Computed values

Within PET-OMAD-S (machine-learned potential), HfTiRuN₃ (P3m1, trigonal) is found to have a formation energy per atom of -1.16 eV per atom. Within PBE, AgCu₂Bi (F4̄3m, cubic) is found to have a formation energy per atom of 0.36 eV per atom. Within LDA, SnCuO₂ (Cm, monoclinic) is found to have a formation energy per atom of -0.88 eV per atom. Within r2SCAN, ordered MoS₀.₇₅Se₁.₂₅ (P3m1, trigonal) (remark: doubtful: it includes the strain energy of another functional's geometry) is found to have a formation energy per atom of -0.81 eV per atom. Within PBEsol, a freestanding sheet of Bi₆SSe₄Te₄ is found to have a formation energy per atom of -0.29 eV per atom. ordered K₀.₅Li₀.₅Se (P6₃/mmc, hexagonal) was studied in LDA (remark: doubtful: it includes the strain energy of another functional's geometry), where its formation energy per atom equals -0.85 eV per atom. Sm₂Fe₈Co₁₃B₆ (Fm3̄m, cubic) was studied in PBE, where its formation energy per atom equals -0.12 eV per atom. Within RPBE, Ta₂Se₅ (C2/m, monoclinic) (remark: doubtful: it relaxed to a cell whose proportions differ from the given one's by over 8%) is found to have a formation energy per atom of -0.43 eV per atom. Within PBE, Mn₃Se₂ (P4mm, tetragonal) (remark: doubtful) is found to have a formation energy per atom of -0.20 eV per atom. Within PBEsol, wurtzite GaSb (P63mc) is found to have a formation energy per atom of -0.11 eV per atom. Measurements on GaSb (F-43m) find a formation enthalpy of -41.8 kJ/mol (298 K). Within PBEsol, CeTi₂Si₂Sb (P4mm, tetragonal) (remark: doubtful: it includes the strain energy of another functional's geometry) is found to have a formation energy per atom of -0.42 eV per atom. Within PET-OMAD-S (machine-learned potential), InGa₃Al₂N₆ (Cm, monoclinic) is found to have a formation energy per atom of -0.77 eV per atom. NiAgCu₄ (Cm, monoclinic) was studied in PBE, where its formation energy per atom equals 0.08 eV per atom. Within SCAN, Mg₄GeSiO₈ (F4̄3m, cubic) is found to have a formation energy per atom of -2.88 eV per atom. Within SevenNet-l3i5+D3(BJ) (machine-learned potential), Ge₅HfN₈ (I4̄, tetragonal) is found to have a formation energy per atom of -0.34 eV per atom. Within PBE+U, Ba₂CoGa₃O₈ (P2₁, monoclinic) is found to have a formation energy per atom of -2.42 eV per atom. PbAl₂ZrO₆ (R32, rhombohedral) was studied in r2SCAN (remark: doubtful: it includes the strain energy of another functional's geometry), where its formation energy per atom equals -2.87 eV per atom. In2PSb (Pmm2) was studied in PBE+D3 (remark: doubtful: it includes the strain energy of another functional's geometry), where its formation energy per atom equals -0.12 eV per atom. Within r2SCAN, TaNbVSi₆ (P2, monoclinic) (remark: doubtful: it includes the strain energy of another functional's geometry) is found to have a formation energy per atom of -0.46 eV per atom. TaIrCo₂ (P4/mmm, tetragonal) was studied in PBEsol, where its formation energy per atom equals -0.41 eV per atom. Ag4LiF5 (R-3m) was studied in PBEsol, where its formation energy per atom equals -1.29 eV per atom. ordered Sc₀.₇₅Al₀.₂₅N (C2/m, monoclinic) was studied in PBE (remark: doubtful: it includes the strain energy of another functional's geometry), where its formation energy per atom equals -1.73 eV per atom. alpha-AlAsO₄ was studied in PBEsol (remark: doubtful: it includes the strain energy of another functional's geometry), where its formation energy per atom equals -1.81 eV per atom. Experiment gives AlAsO4 (P3121) a formation enthalpy of -1431.1 kJ/mol (298.15 K). Al₃AsSb₂ (I4̄m2, tetragonal) was studied in PET-MAD-S 1.6 (machine-learned potential), where its formation energy per atom equals -0.35 eV per atom. Within SCAN, Nb₂Mo₂CP₃ (P3m1, trigonal) (remark: doubtful: it includes the strain energy of another functional's geometry) is found to have a formation energy per atom of -0.60 eV per atom. Within PBEsol, RuNiGeSi (Pm, monoclinic) is found to have a formation energy per atom of -0.48 eV per atom. Within PBE, MnFeNi₂P₂ (Pmn2₁, orthorhombic) is found to have a formation energy per atom of -0.53 eV per atom. Within PET-OMat-S (machine-learned potential), ScGe₂SbTe₅ (P3m1, trigonal) (remark: doubtful: it includes the strain energy of another functional's geometry) is found to have a formation energy per atom of -0.40 eV per atom. Within PBE, ordered PtGe₀.₅Si₀.₅ (Pmc2₁, orthorhombic) is found to have a formation energy per atom of -0.55 eV per atom. CaTi₂O₅ (Cmcm, orthorhombic) was studied in PBE (remark: doubtful: it includes the strain energy of another functional's geometry), where its formation energy per atom equals -3.06 eV per atom. Within PET-OMat-S (machine-learned potential), ordered Sn₀.₁₂₅Ge₀.₁₂₅Si₀.₇₅ (P1, triclinic) (P1 site ordering, fraction of unlike pairs = 56%) is found to have a formation energy per atom of 0.08 eV per atom. Within LDA, Sc₂InGaSe₆ (P3̄m1, trigonal) is found to have a formation energy per atom of -0.89 eV per atom.